r²SCAN predicts that a Ga atom (neighbours O at 1.86, 1.87, 1.89, 1.92 and 2.13 Å; nearest metal Ga at 2.88 Å; 2.5 Å from the defect) at interstitial H (charge +1; as a hydroxyl; nearest metals Ga at 2.5 Å, In at 2.6 Å, In at 2.7 Å, In at 2.9 Å and Ga at 2.9 Å) in InGaZnO₄ in the amorphous phase (remark: not checked against measurements; a learned potential made the glass; includes a lasting rearrangement of the glass; without the cell's charged background, about 0.2 eV higher per unit of positive charge; with the core hole its sign may differ) has a Ga 1s XPS binding energy shift (initial-state approximation) referenced to the mean of all Ga sites in the defect-free film of 0.05 eV and a ΔEB(Ga 1s, initial state) with respect to the same site in the defect-free cell of 0.30 eV. r²SCAN predicts that a Ga atom (bonded to 4 O; 3.67 Å from the defect) at interstitial H (charge -1; as a hydroxyl; nearest metals Ga at 2.4 Å, Ga at 2.4 Å, Ga at 2.8 Å, Ga at 3.0 Å and Ga at 3.3 Å) in amorphous Ga2O3 (remark: not checked against measurements; a learned potential made the glass; metals trap two of the electrons, and in HSE06 such forms are almost never as stable as charge +1; includes a lasting rearrangement of the glass; without the cell's charged background, about 0.2 eV higher per unit of positive charge; with the core hole its sign may differ) has a Ga 1s XPS binding energy shift (initial-state approximation) referenced to the mean of all Ga sites in the defect-free film of 0.11 eV and a ΔEB(Ga 1s, initial state) with respect to the same site in the defect-free cell of 0.17 eV. r²SCAN gives a Ga atom (bonded to 4 O; 3.62 Å from the defect) at interstitial H (charge +1; as a hydroxyl; nearest metals Ga at 2.5 Å, Zn at 2.5 Å, In at 3.0 Å, Ga at 3.4 Å and In at 3.4 Å) in amorphous In-Ga-Zn oxide (In:Ga:Zn = 1:4:1) (remark: not checked against measurements; a learned potential made the glass; without the cell's charged background, about 0.2 eV higher per unit of positive charge; with the core hole its sign may differ) a Ga 1s XPS binding energy shift (initial-state approximation) referenced to the mean of all Ga sites in the defect-free film of 0.67 eV and a ΔEB(Ga 1s, initial state) with respect to the same site in the defect-free cell of -0.03 eV. r²SCAN gives a Ga atom (bonded to 5 O; 3.58 Å from the defect) at an O vacancy holding one H (charge -1; as H on metal; the missing O was bonded to 3 Ga; nearest metals Ga at 1.6 Å, Ga at 1.8 Å, Ga at 2.1 Å, Ga at 3.4 Å and Ga at 3.4 Å) in amorphous ternary oxide containing gallium and zinc in a mole ratio of 5 to 1 (remark: not checked against measurements; a learned potential made the glass; metals trap two of the electrons, and in HSE06 such forms are almost never as stable as charge +1; without the cell's charged background, about 0.2 eV higher per unit of positive charge; with the core hole its sign may differ) a Ga 1s XPS binding energy shift (initial-state approximation) referenced to the mean of all Ga sites in the defect-free film of -0.25 eV and a ΔEB(Ga 1s, initial state) with respect to the same site in the defect-free cell of 0.00 eV. r²SCAN gives a Ga atom (bonded to 5 O; to 4 O without the defect; 3.61 Å from the defect) at interstitial H (charge -1; as H on metal; nearest metals Zn at 1.7 Å, Zn at 1.8 Å, Zn at 1.9 Å, Ga at 3.1 Å and Ga at 3.5 Å) in amorphous ternary oxide containing gallium and zinc in a mole ratio of 2 to 1 (remark: not checked against measurements; a learned potential made the glass; usually not the lowest form at this charge; includes a lasting rearrangement of the glass; without the cell's charged background, about 0.2 eV higher per unit of positive charge; with the core hole its sign may differ) a Ga 1s XPS binding energy shift (initial-state approximation) referenced to the mean of all Ga sites in the defect-free film of -0.16 eV and a ΔEB(Ga 1s, initial state) with respect to the same site in the defect-free cell of 0.02 eV. r²SCAN predicts that a Ga atom (bonded to 4 O; 2.95 Å from the defect) at interstitial H (charge -1; as H on metal; nearest metals In at 1.8 Å, Zn at 2.0 Å, In at 2.8 Å, In at 2.9 Å and Ga at 2.9 Å) in amorphous In-Ga-Zn oxide (In:Ga:Zn = 2:1:1) (remark: not checked against measurements; a learned potential made the glass; usually not the lowest form at this charge; without the cell's charged background, about 0.2 eV higher per unit of positive charge; with the core hole its sign may differ) has a Ga 1s XPS binding energy shift (initial-state approximation) referenced to the mean of all Ga sites in the defect-free film of -0.46 eV and a ΔEB(Ga 1s, initial state) with respect to the same site in the defect-free cell of -0.11 eV. r²SCAN predicts that a Ga atom (with a share of the trapped electrons; neighbours O at 1.89, 1.90 and 1.99 Å; nearest metal Ga at 2.45 Å; 3.46 Å from the defect) at interstitial H (charge -1; as a hydroxyl; nearest metals Ga at 2.4 Å, Zn at 2.7 Å, Ga at 2.9 Å, In at 3.1 Å and In at 3.2 Å) in a-In–Ga–Zn–O with cation ratio In:Ga:Zn = 1:3:2 (remark: not checked against measurements; a learned potential made the glass; metals trap two of the electrons, and in HSE06 such forms are almost never as stable as charge +1; includes a lasting rearrangement of the glass; without the cell's charged background, about 0.2 eV higher per unit of positive charge; with the core hole its sign may differ) has a Ga 1s XPS binding energy shift (initial-state approximation) referenced to the mean of all Ga sites in the defect-free film of 0.26 eV and a ΔEB(Ga 1s, initial state) with respect to the same site in the defect-free cell of 0.07 eV. r²SCAN gives a Ga atom (bonded to 4 O; 2.17 Å from the defect) at interstitial H (charge +1; as a hydroxyl; nearest metals Ga at 2.2 Å, Ga at 2.5 Å, Ga at 2.7 Å, In at 2.8 Å and Ga at 3.3 Å) in a-In–Ga–Zn–O with cation ratio In:Ga:Zn = 2:2:1 (remark: not checked against measurements; a learned potential made the glass; without the cell's charged background, about 0.2 eV higher per unit of positive charge; with the core hole its sign may differ) a Ga 1s XPS binding energy shift (initial-state approximation) referenced to the mean of all Ga sites in the defect-free film of 0.03 eV and a ΔEB(Ga 1s, initial state) with respect to the same site in the defect-free cell of 0.44 eV. r²SCAN predicts that a Ga atom (with a share of the trapped electrons; neighbours O at 1.82, 1.89 and 2.00 Å; nearest metal Zn at 2.39 Å; 3.39 Å from the defect) at interstitial H (charge -1; as a hydroxyl; nearest metals Ga at 2.4 Å, Zn at 2.5 Å, Zn at 2.5 Å, Zn at 2.6 Å and Zn at 3.0 Å) in amorphous ternary oxide containing gallium and zinc in a mole ratio of 1 to 5 (remark: not checked against measurements; a learned potential made the glass; it may ionize in a larger cell; metals trap two of the electrons, and in HSE06 such forms are almost never as stable as charge +1; includes a lasting rearrangement of the glass; without the cell's charged background, about 0.2 eV higher per unit of positive charge; with the core hole its sign may differ) has a Ga 1s XPS binding energy shift (initial-state approximation) referenced to the mean of all Ga sites in the defect-free film of -0.01 eV and a ΔEB(Ga 1s, initial state) with respect to the same site in the defect-free cell of -0.42 eV. r²SCAN gives a Ga atom (neighbours O at 1.81, 1.85, 1.86 and 1.86 Å; nearest metal Ga at 3.15 Å; 3.82 Å from the defect) at an O vacancy (charge +2; the missing O was bonded to 3 In and 1 Ga; nearest metals In at 2.4 Å, In at 2.4 Å, In at 2.7 Å, Ga at 3.0 Å and Ga at 3.5 Å) in amorphous ternary oxide containing indium and gallium in a mole ratio of 3 to 1 (remark: not checked against measurements; a learned potential made the glass; includes a lasting rearrangement of the glass; without the cell's charged background, about 0.2 eV higher per unit of positive charge; with the core hole its sign may differ) a Ga 1s XPS binding energy shift (initial-state approximation) referenced to the mean of all Ga sites in the defect-free film of -0.61 eV and a ΔEB(Ga 1s, initial state) with respect to the same site in the defect-free cell of -0.40 eV. r²SCAN predicts that a Ga atom (bonded to 4 O; 3.81 Å from the defect) at an O vacancy (charge +2; the missing O was bonded to 1 In and 2 Ga; nearest metals Ga at 1.9 Å, In at 2.5 Å, Ga at 2.7 Å, In at 3.4 Å and Ga at 3.5 Å) in amorphous In-Ga oxide (In:Ga = 1:1) (remark: not checked against measurements; a learned potential made the glass; includes a lasting rearrangement of the glass; without the cell's charged background, about 0.2 eV higher per unit of positive charge; with the core hole its sign may differ) has a Ga 1s XPS binding energy shift (initial-state approximation) referenced to the mean of all Ga sites in the defect-free film of 0.06 eV and a ΔEB(Ga 1s, initial state) with respect to the same site in the defect-free cell of -0.11 eV. r²SCAN predicts that a Ga atom (with a share of the trapped electrons; neighbours O at 1.83, 1.85 and 1.90 Å; nearest metal In at 2.64 Å; 2.47 Å from the defect) at an O vacancy holding one H (charge -1; as H on metal; the missing O was bonded to 2 In and 2 Zn; nearest metals Zn at 2.0 Å, In at 2.3 Å, In at 2.4 Å, Ga at 2.5 Å and Zn at 2.6 Å) in a-In–Ga–Zn–O with cation ratio In:Ga:Zn = 3:1:1 (remark: not checked against measurements; a learned potential made the glass; it may ionize in a larger cell; metals trap two of the electrons, and in HSE06 such forms are almost never as stable as charge +1; without the cell's charged background, about 0.2 eV higher per unit of positive charge; with the core hole its sign may differ) has a Ga 1s XPS binding energy shift (initial-state approximation) referenced to the mean of all Ga sites in the defect-free film of -0.06 eV and a ΔEB(Ga 1s, initial state) with respect to the same site in the defect-free cell of -0.17 eV. r²SCAN predicts that a Ga atom (bonded to 4 O; 2.46 Å from the defect) at an O vacancy (charge +2; the missing O was bonded to 3 Ga; nearest metals Ga at 2.5 Å, Ga at 2.6 Å, Ga at 2.8 Å, Zn at 3.5 Å and Ga at 3.6 Å) in a-In–Ga–Zn–O with cation ratio In:Ga:Zn = 1:2:1 (remark: not checked against measurements; a learned potential made the glass; includes a lasting rearrangement of the glass; without the cell's charged background, about 0.2 eV higher per unit of positive charge; with the core hole its sign may differ) has a Ga 1s XPS binding energy shift (initial-state approximation) referenced to the mean of all Ga sites in the defect-free film of 0.44 eV and a ΔEB(Ga 1s, initial state) with respect to the same site in the defect-free cell of 0.07 eV. r²SCAN gives a Ga atom (bonded to 4 O; 2.81 Å from the defect) at an O vacancy holding two H (charge +2; as one H on metal and a hydroxyl; the missing O was bonded to 1 In and 3 Zn; nearest metals Zn at 2.0 Å, Zn at 2.0 Å, In at 2.1 Å, Zn at 2.4 Å and Zn at 3.6 Å) in a-In–Ga–Zn–O with cation ratio In:Ga:Zn = 1:1:2 (remark: not checked against measurements; a learned potential made the glass; without the cell's charged background, about 0.2 eV higher per unit of positive charge; with the core hole its sign may differ) a Ga 1s XPS binding energy shift (initial-state approximation) referenced to the mean of all Ga sites in the defect-free film of 1.10 eV and a ΔEB(Ga 1s, initial state) with respect to the same site in the defect-free cell of 0.30 eV. r²SCAN gives a Ga atom (bonded to 4 O; 2.32 Å from the defect) at interstitial H (charge -1; as H on metal; nearest metals In at 1.8 Å, Ga at 2.3 Å, Ga at 2.7 Å, Zn at 2.8 Å and Zn at 3.0 Å) in a-In–Ga–Zn–O with cation ratio In:Ga:Zn = 4:2:3 (remark: not checked against measurements; a learned potential made the glass; usually not the lowest form at this charge; without the cell's charged background, about 0.2 eV higher per unit of positive charge; with the core hole its sign may differ) a Ga 1s XPS binding energy shift (initial-state approximation) referenced to the mean of all Ga sites in the defect-free film of 0.12 eV and a ΔEB(Ga 1s, initial state) with respect to the same site in the defect-free cell of -0.23 eV. r²SCAN predicts that a Ga atom (bonded to 4 O; 3.84 Å from the defect) at an O vacancy holding one H (charge +1; as H on metal; the missing O was bonded to 1 In and 2 Ga; nearest metals Ga at 1.8 Å, In at 2.2 Å, Ga at 2.3 Å, Ga at 3.4 Å and Ga at 3.7 Å) in amorphous ternary oxide containing indium and gallium in a mole ratio of 1 to 5 (remark: not checked against measurements; a learned potential made the glass; without the cell's charged background, about 0.2 eV higher per unit of positive charge; with the core hole its sign may differ) has a Ga 1s XPS binding energy shift (initial-state approximation) referenced to the mean of all Ga sites in the defect-free film of -0.15 eV and a ΔEB(Ga 1s, initial state) with respect to the same site in the defect-free cell of 0.09 eV.